Calculated properties

We ran RPBE//rev-vdW-DF2 on CH3CH2OH on CH3/Ru(0001) at a precoverage of 5.9 CH3/nm² (in-plane cell area 1.02 nm²) (remark: the same calculation in rev-vdW-DF2 missed its lab check on clean surfaces) and found that its E_ads (negative if bound) is 0.29 eV.